First-principles data

Q: What does HSE give for CaAuSb in P63mc (+2.4% uniaxial strain along [1-100])?
A: The calculated electronic band gap is 0.00 eV.

Task: estimate the vdW-DF3-opt2 result for Sc₆CuAuIn₄ in I4/mmm, No. 139.
Answer: calculated electronic band gap 0.00 eV

Q: What does r²SCAN give for BeMgGeTe₄ in I-4, No. 82?
A: The calculated electronic band gap is 0.86 eV.

Q: What does HSE12s give for Al₃AsSb₂ in P3m1, No. 156?
A: The calculated electronic band gap is 1.06 eV.

Task: estimate the LDA result for Ga₂NAs in R3m, No. 160 (at 12 GPa).
Answer: calculated electronic band gap 0.00 eV

Task: estimate the HSE result for Ag2B in Pnnm (on the lattice of Pt2B).
Answer: calculated electronic band gap 0.00 eV

Q: What does r²SCAN+rVV10 give for LiPdAl₂ in Fm-3m, No. 225?
A: The calculated electronic band gap is 0.00 eV.

Task: estimate the SCAN result for Al₂CTe in I-42d, No. 122.
Answer: calculated electronic band gap 1.04 eV

Q: What does TASK give for B₄PAsSb₂ in Amm2, No. 38?
A: The calculated electronic band gap is 0.87 eV.

In the lab, Ni3Si (Pm-3m) shows a band gap of 0 eV (metallic, no gap).
Q: What does HISS give for beta1-Ni₃Si?
A: The calculated electronic band gap is 0.00 eV.

Task: estimate the WC result for SnP₃ in Pmm2, No. 25.
Answer: calculated electronic band gap 0.00 eV

Task: estimate the DD-r²SCANH result for K2NaAsBr2Cl4 in I4/mmm.
Answer: calculated electronic band gap 4.87 eV

Q: What does B1WC give for Rb₂HfBr₄I₂ in C2/m, No. 12?
A: The calculated electronic band gap is 3.86 eV.

Task: estimate the GGA-PBEsol result for Ba₂Pd₂SiGe₅ in Amm2, No. 38.
Answer: calculated electronic band gap 0.00 eV

Task: estimate the GGA-PBEsol result for NbTi₄Mo in P3m1, No. 156.
Answer: calculated electronic band gap 0.00 eV

Task: estimate the HSE12 result for Ag₂TeF₆ in R-3, No. 148.
Answer: calculated electronic band gap 4.43 eV

Task: estimate the HSE result for NaScPb2O6 in R3.
Answer: calculated electronic band gap 2.02 eV

Q: What does PBEsol+SOC give for La₂Pd₃ in Immm, No. 71?
A: The calculated electronic band gap is 0.00 eV.

Task: estimate the HISS result for WV₂S₅Te in Cm, No. 8.
Answer: calculated electronic band gap 0.00 eV

Task: estimate the rev-vdW-DF2 result for K₂MgGeSe₄ in I-42m, No. 121.
Answer: calculated electronic band gap 1.76 eV

Q: What does SOGGA give for Ag4Si in I-42m?
A: The calculated electronic band gap is 0.00 eV.

Task: estimate the evGW@r²SCAN result for ScSeF in C2/m, No. 12 ((001) in-plane biaxial strain of +2.25%, no out-of-plane cell relaxation).
Answer: calculated electronic band gap 4.19 eV

Q: What does PBEsol+DMFT give for HfPdAgSn in F-43m, No. 216 (keeping the HfPdAgAl lattice)?
A: The calculated electronic band gap is 0.00 eV.

Q: What does evGW@r²SCAN give for InAl₃P₂Sb₂ in Cm, No. 8 (ε_biax = -1% in the (001) plane)?
A: The calculated electronic band gap is 1.57 eV.